First-principles data

(101)-oriented α-cristobalite SiO$_{2}$ with 4.9 single surface silanol groups per square nanometer, etch step (*O)3Si(OCH3) + H2O(g) → (*O)3Si(OH) + CH3OH(g) (H2O replacing OCH3), 1.63 nm² cell by transition-state theory on rev-vdW-DF2//r²SCAN+rVV10 (remark: r2SCAN+rVV10 missed its lab check on barriers) → log10 of the rate of crossing the barrier in s⁻¹ (from the gas at 1 Torr, per free site, 25 °C) -13.2, log10 of the rate of crossing the barrier in s⁻¹ (from the gas at 1 Torr, per free site, 250 °C) -6.9, log10 of the rate of crossing the barrier in s⁻¹ (from the gas at 1 Torr, per free site, 600 °C) -3.4, log10 of the rate constant of crossing the barrier in s⁻¹ (from the adsorbed state, 25 °C) -12.5, log10 of the rate constant of crossing the barrier in s⁻¹ (from the adsorbed state, 250 °C) -1.9, log10 of the rate constant of crossing the barrier in s⁻¹ (from the adsorbed state, 600 °C) 3.6
clean Si(001)-2×1 with a lateral cell of four dimers, reaction SiH3CH3(g) → SiH2CH3* + H* (dissociative adsorption) at the two atoms of one dimer (bare Si and bare Si), 1.18 nm² cell by transition-state theory on r²SCAN+rVV10 (remark: this method missed its lab check on barriers) → log10 of the rate of crossing the barrier in s⁻¹ (from the gas at 1 Torr, per free site, 400 °C) 3.7, log10 of the rate of crossing the barrier in s⁻¹ (from the gas at 1 Torr, per free site, 600 °C) 3.3, log10 of the rate of crossing the barrier in s⁻¹ (from the gas at 1 Torr, per free site, 800 °C) 3.1, log10 of the rate of crossing the barrier in s⁻¹ (from the gas at 1 Torr, per free site, 1000 °C) 3.0, log10 of the rate constant of crossing the barrier in s⁻¹ (from the adsorbed state, 400 °C) 10.1, log10 of the rate constant of crossing the barrier in s⁻¹ (from the adsorbed state, 600 °C) 10.6
clean Si(001)-(2×1), reaction SiHCl3(g) → SiCl3* + H* (dissociative adsorption; SiCl3 goes to the Ge atom and H to the Si atom) at the two atoms of one dimer (bare Si and bare Ge), 2.36 nm² cell by transition-state theory on r²SCAN+rVV10 (remark: this method missed its lab check on barriers) → log10 of the rate of crossing the barrier in s⁻¹ (from the gas at 1 Torr, per free site, 400 °C) 0.9, log10 of the rate of crossing the barrier in s⁻¹ (from the gas at 1 Torr, per free site, 600 °C) 1.0, log10 of the rate of crossing the barrier in s⁻¹ (from the gas at 1 Torr, per free site, 800 °C) 1.2, log10 of the rate of crossing the barrier in s⁻¹ (from the gas at 1 Torr, per free site, 1000 °C) 1.3, log10 of the rate constant of crossing the barrier in s⁻¹ (from the adsorbed state, 400 °C) 9.0, log10 of the rate constant of crossing the barrier in s⁻¹ (from the adsorbed state, 600 °C) 9.7